With r2SCAN, we obtain for Er$_{3}$CuSnS$_{7}$ (space group P6$_{3}$) an effective e$_{33}$ along the optimum direction of 0.73 C/m², a largest longitudinal piezoelectric charge coefficient of 12.6 pC/N, a maximum piezoelectric strain constant in shear of 14.1 pC/N, a hydrostatic piezoelectric strain coefficient (magnitude) of 4.7 pC/N, a maximum longitudinal piezoelectric voltage coefficient of 89.5 mV m/N and a maximum thickness-mode electromechanical coupling coefficient k_t² of 4.4 %.